DFT results

formula  space group  case  method  remark  isotropic ⁹¹Zr hyperfine coupling a [MHz]
monoclinic ZrO2  P21/c  La on Zr's site next to N on O's site, charge +1, spin 1/2, on the O site with 3 Zr at a mean 2.09 Å, about C1 symmetry, nucleus: Zr with 7 O at 2.06 to 2.33 Å, 3.22 Å from the atom with the most spin  PBEsol on HSE06 geometries  the isotropic part is numerically unsure by about 3 MHz; the isotropic part lacks core polarization  -14.8